Simulation summary

* orthorhombic Tm<sub>2</sub>EuO<sub>4</sub> (Pnma, no. 62): HSE06 (remark: 4f levels left out) calculated bandgap 2.05 eV
* rhombohedral AlGeTe<sub>3</sub> (R-3, no. 148): r2SCAN+D4 static k value 14.1
* rock-salt HfN(100): PBEsol surface energy σ 1.71 J/m2
* monoclinic AlCdCuTe<sub>3</sub> (Cc, no. 9): r2SCAN enthalpy of formation -0.46 eV per atom
* cubic Mn<sub>3</sub>Ta (Fm-3m, no. 225): r2SCAN calculated density 9.63 g/cc, energy above the lowest-energy combination of other phases 134 meV per atom, atomization energy per atom 4.34 eV per atom, density of states at the Fermi level 0.79 per eV per atom
* wurtzite CdS (P6<sub>3</sub>mc, no. 186): r2SCAN+rVV10 enthalpy of formation -0.79 eV per atom; vs experimental value: formation enthalpy -144 kJ/mol (298 K)
* hexagonal CoZr<sub>6</sub>As<sub>2</sub>(11-21) (P-62m, no. 189), NM calculation: r2SCAN surface energy σ 1.73 J/m2
* orthorhombic Al<sub>2</sub>ZnNi<sub>5</sub>(010) (Cmmm, no. 65), NM calculation: r2SCAN surface energy σ 2.31 J/m2
* tetragonal BiGdSr (P4/nmm, no. 129): r2SCAN+rVV10 (remark: the magnetic order is undecided) net magnetization 2.87 Bohr magnetons per atom
* tetragonal HgPt<sub>4</sub>Sc<sub>5</sub> (P4/mmm, no. 123): r2SCAN B<sub>0</sub> 130 GPa
* PrRh3B (Pm-3m), (110) surface: r2SCAN surface energy σ 1.98 J/m2
* AgCuHgSnS4 (I-4), temperature: 300: Boltzmann equation in r2SCAN (remark: without scattering by electrons) r2SCAN direction-averaged lattice thermal conductivity κ<sub>L</sub> at room temperature 0.791 W/(m K), minimum over directions of the lattice thermal conductivity κ<sub>l</sub> at room temperature from r2SCAN Boltzmann transport 0.77 W/(m K), r2SCAN Boltzmann-transport lattice thermal conductivity anisotropy (highest/lowest direction) at room temperature 1.03
* orthorhombic Tb<sub>2</sub>BaSe<sub>4</sub> (Pnma, no. 62): r2SCAN elastic shear modulus 29 GPa, Young's modulus 74 GPa
* C14 Zn<sub>2</sub>Ti(10-13) (P6<sub>3</sub>/mmc, no. 194): r2SCAN surface energy σ 1.77 J/m2
* monoclinic BeSiAsP (Cc, no. 9): r2SCAN lattice thermal conductivity along the most conductive direction at room temperature (BTE, r2SCAN) 80.00 W/(m K)
* Cu2CdSiSe3S (Cm): HSE06 calculated E<sub>g</sub>^dir 1.69 eV, calculated density 5.10 g/cc, energy above the lowest-energy combination of other phases 6 meV per atom